Formula; Symmetry; Case; measured; Functional; Remark; Result
In3Ga5Te4Se4; Pm; -; -; rVV10; -; theoretical HOMO-LUMO gap 0.091 eV
CaIrCoSi2; I-4m2; neutral Ca-on-Ir antisite, 25-atom cell, from the pure elements; -; r2SCAN+rVV10; -; formation energy E_f 4.9 eV
Y2ZrPd9; P4/mmm, tetragonal; neutral Pd monovacancy (V_Pd) (site 2 of 4), 24-atom cell, from the pure elements; -; r2SCAN+SOC; doubtful: it includes the strain energy of another functional's geometry; formation energy E_f 1.6 eV
(11-20)-oriented Cr2GaN surface; R3m, rhombohedral; 8.5 Å film; -; GAM; doubtful: the cells may be in different spin or electronic states, so their differences needn't come from the stated change; "mean density of states in a window of roughly ±0.2 eV centred on E_F 0.626 states/eV per atom; degree of spin polarisation around E_F 20.31 %"
In3Al3P2Sb4; P1, triclinic; neutral P monovacancy (V_P) (next to 2 Al and 2 In), 24-atom cell; -; r²SCAN; -; "average nearest-neighbor outward relaxation at the defect site -0.477 Å; greatest distance moved by any host atom 2.362 Å"
Ti2GeO6; P42/mnm, tetragonal; -; -; rigid-ion Morse (force field); -; lowest Γ-point phonon frequency excluding acoustic modes (imaginary reported as negative) 168.8 1/cm
RaCaScSbO6; F-43m, cubic; -; -; HSE06+BSE; -; refractive index n at 589 nm with electron-hole interaction 2.108
Sr4Ag4TeS3Br4; I4mm, tetragonal; -; -; BEEF-vdW; doubtful: it includes the strain energy of another functional's geometry; E_mix (ref. SrAgTeBr and SrAgSBr, both P4/nmm) 19.35 meV per atom
SrAg4Ge2; P2/m, monoclinic; neutral interstitial O atom (O_i), 28-atom cell; -; r²SCAN; -; mean density of states in a window of roughly ±0.4 eV centred on E_F 0.320 states/eV per atom
In6GaAs7; I-4m2, tetragonal; neutral As monovacancy (V_As) (site 2 of 4), 28-atom cell, from the pure elements; -; r2SCAN+D3(BJ); -; formation energy E_f 2.9 eV
SrCaGa4; F-43m, cubic; -; -; HSE06; doubtful; mean density of states in a window of roughly ±0.4 eV centred on E_F 0.463 states/eV per atom
Y2AuAg3; P4mm, tetragonal; Sr replacing Y (Sr_Y) (next to 6 Ag and 4 Au), 1 in 8; -; OFR2; -; mean density of states in a window of roughly ±0.4 eV centred on E_F 0.384 states/eV per atom
Ag4TeO4S; P213, cubic; As replacing O (As_O) (site 2 of 2), 1 in 16; -; rMS-RPBEl; doubtful: it includes the strain energy of another functional's geometry; ΔE_sub 3.0 eV
(11-20)-oriented SnGe3Se3Te surface; R3m, rhombohedral; 6.1 Å film; -; HISS+SOC; -; ionization energy 5.4 eV
(11-20)-oriented Y3PS2 surface; P-3m1, trigonal; 7.8 Å film; -; r²SCAN; -; surface energy γ 1.3 J/m^2
Ga2Al2PAs3; Cm, monoclinic; Ge replacing As (Ge_As) (site 4 of 4), 1 in 12; -; HSE06; -; "theoretical largest eigenvalue gap in the neighborhood of the Fermi level 1.683 eV; theoretical HOMO-LUMO gap 0.000 eV"
(10-10)-oriented Sc2Rh4ZnSn surface; R-3m, rhombohedral; 5.1 Å film; -; PBEsol; -; theoretical E_gap 0.0 eV
MgW4Ir5; P4/mmm; (110) surface, 7.9 Å film; -; HISS; doubtful: it includes the strain energy of another functional's geometry; surface energy γ 3.6 J/m^2
WMo2S5Te; Cm; sheet, 3 layers; -; vdW-DF-cx; doubtful; conduction band minimum below the vacuum level 3.7 eV
MoWFe4Pt6; I4/mmm, tetragonal; -; -; r²SCAN; -; V/N 14 Å³/atom
ZrPt4Hg4; I4/mmm; -; -; PBEsol; -; mean density of states in a window of roughly ±0.4 eV centred on E_F 0.652 states/eV per atom
β-silicon nitride; -; Ir replacing Si (Ir_Si), 1 in 18; -; MACE-MPA-0 (machine-learned potential); -; ΔE_sub 7.9 eV
(0001)-oriented MoRu2 surface; P63/mmc, hexagonal; 13.0 Å film; -; HSEsol; -; mean density of states in a window of roughly ±0.2 eV centred on E_F 0.761 states/eV per atom
Hf3PtS4Se4; Cm; -; -; GW (G0W0 from r2SCAN); -; "theoretical largest eigenvalue gap in the neighborhood of the Fermi level 1.478 eV; theoretical HOMO-LUMO gap 1.478 eV"
(110)-oriented Ba2FeBiO6 surface; Fm-3m, cubic; 8.7 Å film; -; HSE06; "not the ground state; doubtful: it includes the strain energy of another functional's geometry"; surface energy γ 0.5 J/m^2
Be6NiO8; Fm-3m, cubic; -; -; HSE12; -; "maximum zone-centre phonon frequency ω_max of the modelled cell 945.6 1/cm; Poisson's ratio (Hill) 0.246; longitudinal wave speed c_L in a polycrystal 10.23 km s⁻¹; transverse acoustic velocity v_T in polycrystalline form 5.940 km s⁻¹; Θ_D (elastic) 1050 K"
(10-10)-oriented RhGe4 surface; P3121, trigonal; 8.9 Å film; bulk RhGe4 (hexagonal, P3121): band gap = 0 eV (a metal, no gap); HSE06; -; theoretical E_gap 0.0 eV
CoIrRu16; C2/m, monoclinic; -; -; rSCAN; -; mean density of states in a window of roughly ±0.4 eV centred on E_F 1.057 states/eV per atom
CaMnGe2O7; C2; neutral Ar interstitial, 33-atom cell; -; HSE06; -; greatest distance moved by any host atom 2.233 Å
(110)-oriented Sc2NiAg surface; P4/mmm, tetragonal; 4.5 Å film; -; PBEsol+DMFT; -; theoretical E_gap 0.0 eV
hexalithium uranate; R-3m, rhombohedral; Cl replacing O (Cl_O), 1 in 24; -; PBEsol; -; "lattice parameter a 8.420 Å; c 7.436 Å; average distance from the dopant site to its 5 nearest neighbors 2.332 Å; relative change in mean atomic volume 2.766 %"
MgHfBi; P4/nmm; (100) surface, 6.5 Å film; -; PBEsol; -; mean density of states in a window of roughly ±0.2 eV centred on E_F 0.745 states/eV per atom